DFT results

Cu₂In₂Te₃S(110) (C2, monoclinic) by r2SCAN+rVV10 => surface energy 0.5 J m-2
Rb₃ReO₅(001) (P-1, triclinic) by r2SCAN => surface energy 0.2 J m-2